DFT results

compound	system	theory	remark	bulk modulus (Voigt–Reuss–Hill average) [GPa]	VRH shear modulus [GPa]
tetragonal (P42/nmc) Hf0.5Zr0.5O2 with La on 6.25% of the cation sites, Si on 3.12% of the cation sites and compensating vacancies on 1.56% of the O sites	stress-free, one quasi-random Zr15Hf14La2SiO63 cell	r2SCAN+rVV10	not checked against measurements; the tetragonal cell is distorted, and is tetragonal only on average	199	62
La- and Ta-codoped o-Hf0.5Zr0.5O2 (Pca2₁), La at 3.12% and Ta at 3.12% of the cation sublattice	zero external stress, random alloy modelled by one Hf15Zr15LaTaO64 SQS	DFT-PBEsol	not checked against measurements	207	104
ZrO2 (polar orthorhombic, Pca2_1) co-doped with Gd on 6.25% and Si on 3.12% of cation sites, with charge-compensating vacancies on 1.56% of the O sublattice	zero external stress, random alloy modelled by one Zr29Gd2SiO63 SQS	hybrid DFT (HSE06)	not checked against measurements	189	88
indium and niobium co-doped tetragonal-phase ZrO2 (P42/nmc), at 6.25% and 6.25% of cation sites, respectively	zero external stress, random alloy modelled by one Zr28In2Nb2O64 SQS	r2SCAN+rVV10	not checked against measurements	188	61
polar Pca2₁ ZrO2 containing Dy on 12.5% of cation sites together with compensating O-site vacancies on 3.12% of O sites	zero external stress, random alloy modelled by one Zr28Dy4O62 SQS	DFT (LDA)	not checked against measurements; a more distorted form of the stress-free polar phase is lower	218	88
polar Pca2₁ HfO2 containing Ba on 6.25% of cation sites together with compensating O-site vacancies on 3.12% of O sites	zero external stress, random alloy modelled by one Hf30Ba2O62 SQS	DFT (r2SCAN)	not checked against measurements	185	99
orthorhombic Pca2_1 Hf0.5Zr0.5O2 doped with Si on 3.12% of the cation sites, with uncompensated vacancies on 3.12% of the O sites	zero external stress, random alloy modelled by one Zr16Hf15SiO62 SQS	r2SCAN+rVV10	not checked against measurements	199	106
P21/c ZrO2 with 6.25% of the cations replaced by Gd and 6.25% by Nb	zero external stress, random alloy modelled by one Zr28Gd2Nb2O64 SQS	r2SCAN+rVV10	not checked against measurements	157	89
monoclinic (P21/c) HfO2 with La on 12.5% of the cation sites and compensating vacancies on 3.12% of the O sites, with the dopants clustered on neighbouring sites	σ = 0, Hf28La4O62 supercell	r2SCAN+rVV10	not checked against measurements	166	82
polar Pca2₁ HfO2 containing Pb on 3.12% of cation sites together with compensating O-site vacancies on 1.56% of O sites	zero external stress, random alloy modelled by one Hf31PbO63 SQS	DFT (r2SCAN)	not checked against measurements	206	111
polar Pca2₁ Hf0.5Zr0.5O2 containing Y on 6.25% of cation sites together with compensating O-site vacancies on 1.56% of O sites	zero external stress, random alloy modelled by one Hf15Zr15Y2O63 SQS	DFT (LDA)	not checked against measurements	225	105
P21/c-phase ZrO2 with 12.5% of cation sites Y, 6.25% of cation sites Ce and 3.12% of O sites vacant to compensate charge	zero external stress, random alloy modelled by one Zr26Y4Ce2O62 SQS	r2SCAN+rVV10	not checked against measurements	180	77
polar Pca2₁ ZrO2 containing Gd on 6.25% of cation sites together with compensating O-site vacancies on 1.56% of O sites	zero external stress, random alloy modelled by one Zr30Gd2O63 SQS	hybrid DFT (HSE06)	not checked against measurements	207	98
o-ZrO2 (Pca2₁, polar) with 6.25% of O sites vacant and uncompensated	σ = 0, Zr32O60 supercell	DFT (r2SCAN)	not checked against measurements	189	100
polar orthorhombic (Pca21) Hf0.5Zr0.5O2 with Y on 12.5% of the cation sites and Ta on 12.5% of the cation sites	stress-free, one quasi-random Hf12Zr12Y4Ta4O64 cell	DFT (r2SCAN)	not checked against measurements	192	103
polar Pca2₁ HfO2 containing Y on 12.5% of cation sites together with compensating O-site vacancies on 3.12% of O sites	zero external stress, random alloy modelled by one Hf28Y4O62 SQS	DFT (LDA)	not checked against measurements	223	93
Y- and Ta-codoped o-ZrO2 (Pca2₁), Y at 3.12% and Ta at 3.12% of the cation sublattice	zero external stress, random alloy modelled by one Zr30YTaO64 SQS	DFT (LDA)	not checked against measurements	222	109
tetragonal (P42/nmc) ZrO2 with Mg on 3.12% of the cation sites and Nb on 6.25% of the cation sites	stress-free, one quasi-random Zr29Nb2MgO64 cell	r2SCAN+rVV10	not checked against measurements	190	65
polar Pca2₁ Hf0.5Zr0.5O2 containing Sb on 18.8% of cation sites together with compensating O-site vacancies on 4.69% of O sites	zero external stress, random alloy modelled by one Hf13Zr13Sb6O61 SQS	hybrid DFT (HSE06)	not checked against measurements; uncertain, as one strain is very soft	126	72
polar Pca2₁ phase of Hf0.5Zr0.5O2 with 3.12 cat.% Y and H on 1.56% of anion sites	zero external stress, random alloy modelled by one Zr16Hf15YO63H SQS	DFT (r2SCAN)	not checked against measurements	211	109
scandium and niobium co-doped tetragonal-phase HfO2 (P42/nmc), at 3.12% and 3.12% of cation sites, respectively	zero external stress, random alloy modelled by one Hf30ScNbO64 SQS	r2SCAN+rVV10	not checked against measurements	198	63
Er-doped monoclinic HfO2 (P21/c) with Er on 12.5% of cation sites and charge-compensating vacancies on 3.12% of O sites	zero external stress, random alloy modelled by one Hf28Er4O62 SQS	r2SCAN+rVV10	not checked against measurements	192	94
HfO2:Zr (space group P42/nmc, 75 at.% Zr on a cation basis, dopants successively filling neighboring cation planes ⊥ the polar phase's a axis)	σ = 0, Zr24Hf8O64 supercell	r2SCAN+rVV10	not checked against measurements	199	75
polar orthorhombic (Pca21) ZrO2 with La on 12.5% of the cation sites and F on 6.25% of the anion sites	stress-free, one quasi-random Zr28La4O60F4 cell	r2SCAN+rVV10	not checked against measurements	191	90